First-principles data

Formula, Space group, System, Functional, Remark, Result
Mg2FeTaO6, R3, "Ru_Fe, 1 in every 4 substituted", PBEsol, not the ground state, substitution energy E_sub 1.58 eV
Sc2SbO2, I4/mmm, "Mo_Sb, 1 in every 5 substituted", LDA, -, N(E) within ~0.4 eV of EF 0.407 states/eV per atom; cell spin magnetic moment 0.000 μB; maximum local spin moment 0.000 μB